First-principles data

Within r²SCAN, an O-on-N substitution (O_N) (6-fold site) in Fe2Ba2LiN3 [C2/c] (1 in 12) is found to have a DOS near E_F (about ±0.4 eV) of 0.307 states/eV per atom, a total spin moment per cell of 0.043 μ_B and a maximum local spin moment of 2.483 μ_B.

A 2D sheet of ordered Hf0.75Ti0.25S0.5Se1.5 [C2] (1 layer) was studied in PET-OMAD-S+D3(BJ) (machine-learned potential), where its energy of cleavage equals 0.73 J/m2.

Within sX-LDA, a (11-20) slab of LaNaSe2 [R-3m] (13.0 Å film) is found to have a computed VBM–CBM gap of 2.27 eV.

Zr5GeN8 [I-4] was studied in HSE06, where its volume per atom equals 11.2 Å^3/atom.

Within SCAN+rVV10, a Ge-on-N substitution (Ge_N) (site 5 of 7) in AlIn6N7 [R3m] (14.3% Ge) (remark: doubtful) is found to have a total spin moment per cell of 0.156 μ_B and a maximum local spin moment of 0.050 μ_B.

Ta substituting for Sc in YSc2Pt9 [P4/mmm] (1 in 4) was studied in PBEsol, where its DOS near E_F (about ±0.4 eV) equals 0.522 states/eV per atom.

Within r2SCAN+SOC, GaRu2B [P2_1/m] is found to have a DOS near E_F (about ±0.4 eV) of 0.390 states/eV per atom.

Within PBEsol, Pd3NiCo2Ti6 [Cmmm] (remark: doubtful: the cell and its end members may not have kept one structure) is found to have a mixing energy relative to Ti2CoPd and Ti2NiPd in the P4/mmm structure of 1.605 meV atom⁻¹.